* tetragonal Zr2SnH (I4/mcm): r2SCAN meta-GGA intrinsic (phonon-limited) resistivity along the easy transport direction at room temperature 21.12 μΩ-cm
* monoclinic AgC2O2 (C2/m): r2SCAN+rVV10 net magnetization 0.00 μB/atom
* monoclinic BiCuHgS3 (Pc): r2SCAN+rVV10 formation energy per atom -0.28 eV/atom
* tetragonal ordered TlI1.5Br0.5 (P4/mmm): r2SCAN+rVV10 lowest optical phonon frequency at Γ 5 1/cm, highest optical phonon frequency for q → 0 including the nonanalytic term 176 1/cm
* hexagonal Ni2In: r2SCAN meta-GGA formation energy per atom -0.01 eV/atom
* A-type yttrium(III) oxide: HSE06 hybrid DFT theoretical E_gap 5.75 eV [lab value: Y2O3 (Ia-3): band gap = 5.6 eV (approximate value)]
* trigonal BaGaGeH (P3m1): r2SCAN with spin-orbit coupling single-axis share of the spin texture at the conduction band minimum in r²SCAN 50 %, CB-edge spin splitting Δc from r2SCAN 0.000 meV, VBM spin splitting (r2SCAN) 50 meV, αR (CBM, r2SCAN) 0.15 eV Å, ΔE_valley (VBM, r2SCAN) 0.000 meV
* monoclinic KBeBr2Cl (C2/m): r2SCAN+rVV10 calculated density 2.92 g/cm³, energy above the convex hull of competing phases 18 meV atom⁻¹, cohesive energy 3.48 eV/atom
* tetragonal ZnSiP2S8 (P-42m): optB86b-vdW net magnetization 0.00 μB/atom
* Sm2ThAlC (P42/mmc): r2SCAN meta-GGA (remark: 4f moments left out) net magnetization 0.00 μB/atom
* trigonal ordered Sn0.5Si0.5F3 (P3): r2SCAN meta-GGA net magnetization 0.00 μB/atom
* BaPdO2 (Cmcm): r2SCAN+rVV10 (remark: without LO-TO splitting) top zone-centre optical mode 541 1/cm
* beta-zirconium diiodide: r2SCAN, averaged at 300 K average hole effective mass 0.85 mₑ
* orthorhombic SrMg2Ag (Cmcm), wavelength: 300, thickness: 10: DFT (PBE) metric chroma (C*) 5, solar absorption efficiency of a flat surface 26 %, light transmittance τv for a 10-nm-thick layer 27 %, width of the hyperbolic energy window 0.00 eV
* hexagonal lithium tetrahydroborate: r2SCAN+rVV10 mean atomic volume 8.7 A^3/atom
* tetragonal NaAlS2 (I-4m2): r2SCAN meta-GGA net magnetization 0.00 μB/atom